Calculated properties

With r²SCAN+rVV10, we obtain for pyridine adsorbed on fluorinated α-Al2O3(1-102), with 8.2 terminal F and 8.2 bridging F per nm² (coverage 0.82 per nm², intact) (remark: the surface is metastable, as it has a lower form; a bond of the surface opens) a min. d(N–Al), adsorbate N to surface Al of 1.93 Å, a largest adsorption-induced change in C-N bond length of 0.016 Å and a largest change in C-C bond length on adsorption of -0.012 Å.